First-principles data

When S2 Te1 Zn3 (space group P3m1) is calculated with Stillinger-Weber (force field), the shear modulus (Hill average) is 36.87 GPa, the Young's modulus (Hill average) is 99.07 GPa, the elastic constant C11 is 190.1 GPa, the elastic constant C12 is 94.74 GPa, the elastic constant C13 is 68.87 GPa and the elastic constant C33 is 131.0 GPa.
When Y3Al2InN6 (space group P31m) is calculated with PET-OMat-S (machine-learned potential), the shear modulus (Hill average) is 45.11 GPa, the Young's modulus (Hill average) is 120.5 GPa, the elastic constant C11 is 183.1 GPa, the elastic constant C12 is 87.32 GPa, the elastic constant C13 is 97.70 GPa and the elastic constant C33 is 168.5 GPa.
When Mn3Fe3Sn2N2 (manganese iron tin nitride) (space group P-4m2) is calculated with PET-OMat-S (machine-learned potential), the shear modulus (Hill average) is 47.11 GPa, the Young's modulus (Hill average) is 121.1 GPa, the elastic constant C11 is 164.1 GPa, the elastic constant C12 is 61.83 GPa, the elastic constant C13 is 59.14 GPa and the elastic constant C33 is 159.8 GPa.
When Li2MnV3O8 (lithium manganese vanadium oxide) (space group R3m) is calculated with MACE-MPA-0 (machine-learned potential), the shear modulus (Hill average) is 34.17 GPa, the Young's modulus (Hill average) is 94.07 GPa, the elastic constant C11 is 223.7 GPa, the elastic constant C12 is 110.1 GPa, the elastic constant C13 is 81.83 GPa and the elastic constant C33 is 169.3 GPa.
When As2 Ca4 S1 (space group P3m1) is calculated with SevenNet-0 (machine-learned potential), the shear modulus (Hill average) is 6.88 GPa, the Young's modulus (Hill average) is 19.15 GPa, the elastic constant C11 is 40.14 GPa, the elastic constant C12 is 31.34 GPa, the elastic constant C13 is 20.65 GPa and the elastic constant C33 is 41.79 GPa.
When RhCu3Al8 intermetallic (space group C2) is calculated with MACE-MPA-0 (machine-learned potential), the shear modulus (Hill average) is 41.82 GPa, the Young's modulus (Hill average) is 112.2 GPa, the Poisson's ratio (Hill average) is 0.341, the longitudinal speed of sound in a polycrystal is 6.085 km/s, the transverse speed of sound in a polycrystal is 2.991 km/s and the elastic Debye temperature is 404.7 K.
When ordered Na0.5Li0.5S (space group P6_3/mmc) is calculated with PET-OMAD-S (machine-learned potential), the shear modulus (Hill average) is 9.63 GPa, the Young's modulus (Hill average) is 26.24 GPa, the elastic constant C11 is 54.98 GPa, the elastic constant C12 is 24.43 GPa, the elastic constant C13 is 15.22 GPa and the elastic constant C33 is 65.59 GPa.
We ran MACE-MPA-0 (machine-learned potential) on CuZn5O6 (space group P31m) and found that its shear modulus (Hill average) is 32.33 GPa, its Young's modulus (Hill average) is 89.35 GPa, its elastic constant C11 is 172.3 GPa, its elastic constant C12 is 112.3 GPa, its elastic constant C13 is 94.74 GPa and its elastic constant C33 is 184.9 GPa.
We ran DFT-PBEsol on PbSn2C3 (lead tin carbide) (space group P3m1) (remark: doubtful) and found that its shear modulus (Hill average) is 75.39 GPa, its Young's modulus (Hill average) is 186.1 GPa, its elastic constant C11 is 235.8 GPa, its elastic constant C12 is 71.36 GPa, its elastic constant C13 is 46.21 GPa and its elastic constant C33 is 252.1 GPa.
When CoCu intermetallic (space group Pm-3m) is calculated with MEAM (force field), the shear modulus (Hill average) is 42.04 GPa, the Young's modulus (Hill average) is 115.7 GPa, the energy relative to the Cm structure is 163.5 meV/atom and the Poisson's ratio (Hill average) is 0.376.
We ran MACE-MPA-0 (machine-learned potential) on Mg2CdZn3O6 (magnesium cadmium zinc oxide) (space group P3m1) and found that its shear modulus (Hill average) is 33.63 GPa, its Young's modulus (Hill average) is 91.82 GPa, its elastic constant C11 is 161.3 GPa, its elastic constant C12 is 90.66 GPa, its elastic constant C13 is 85.84 GPa and its elastic constant C33 is 174.1 GPa.
When Pb2CdTe3 (space group P-3m1) is calculated with MACE-MPA-0 (machine-learned potential), the shear modulus (Hill average) is 15.50 GPa, the Young's modulus (Hill average) is 41.32 GPa, the elastic constant C11 is 58.49 GPa, the elastic constant C12 is 33.39 GPa, the elastic constant C13 is 30.61 GPa and the elastic constant C33 is 64.14 GPa.